Simulation summary

Formula, Symmetry, Case, Method, Remark, Result
Tl2ReBr6, "C2/m, No. 12", "point defect Te_{Br} (site 1 of 2), sublattice concentration 1/24", rVV10, not the ground state; doubtful: the cell isn't fully relaxed, substitutional energy 1.78 eV
ordered Si0.5Sn0.375Ge0.125, "P-43m, No. 215", "point defect As_{Ge}, sublattice concentration 1/4", PBEsol, -, electronic density of states near the Fermi level (within about 0.4 eV) 0.179 states/eV per atom
Nb6MoRu, I4/mmm, "(100) surface, 11.3 Å film", HSE06, -, vacuum work function 4.42 eV
NiZnAs, "P4/nmm, No. 129", "(001) surface plane, 11.0 Å thick layer", LDA, -, vacuum work function 4.74 eV